DFT (PBE) predicts that HfO2 in P42/nmc has a total-energy difference E − E_P21/c of 54.49 meV per atom.